First-principles data

Formula, Space group, Case, Functional, Remark, Result
O1 Y3 Zr1, Pm-3m, -, DFT-r2SCAN, -, mean atomic volume 23 Å3/atom
Y2Ni4AlGe3, P-4m2, -, DFT-HSE06, -, mean atomic volume 16 Å3/atom
Ga1 H1 Si1 Sr1, P3m1, -, DFT-HSE06, doubtful: two programs disagree under PBEsol, average nearest-neighbor distance 2.107 Å; shortest bond length from Ga to its first coordination sphere 1.754 Å; longest center-to-vertex distance in the Ga coordination polyhedron 1.754 Å
Fe1 Mg1 Sc2, P4/mmm, -, DFT (LDA), -, density of states within about 0.2 eV of the Fermi energy 0.529 states/eV per atom; Poisson's ratio (Voigt–Reuss–Hill average) 0.303; vL (polycrystal) 5.545 km s⁻¹; shear sound speed (polycrystalline) 2.949 km s⁻¹; Debye temperature from elastic constants 373.9 K
TiRu4Ge3, Pmmm, -, DFT-PBEsol, -, density of states within about 0.2 eV of the Fermi energy 0.203 states/eV per atom
Ca10 N4 S3 Se1, P1, -, DFT-HSE06, -, Debye temperature from elastic constants 418.0 K
Pt4 Rh1, I4/m, -, SevenNet-l3i5 (machine-learned potential), -, formation energy from the elements 0.0 eV per atom
Ge1 Mn4 Si3 Sr2, Amm2, at p = 2 GPa, PBEsol+DMFT, -, max. long-lived d moment (PM state) 2.017 μ_B; maximum short-time (τ = 0) d-shell moment 2.660 μ_B
C12H12P2S2, P-1, at p = 3 GPa, HSE06+D3, -, calculated minimum direct energy gap 2.690 eV; directionally averaged hole effective mass (harmonic mean) 1.285 mₑ
B1 Se1 V1, R-3m, -, r2SCAN+rVV10, -, mean atomic volume 13 Å3/atom
Ge4 Pd3 Sr2 Zn1, P-4m2, uniaxial strain ε = +1% along [001], DFT-r2SCAN, -, mean ε_trans -0.387 %
ScNi3Ga2, P63/mmc, -, DFT-HSE06, -, formation energy from the elements -0.6 eV per atom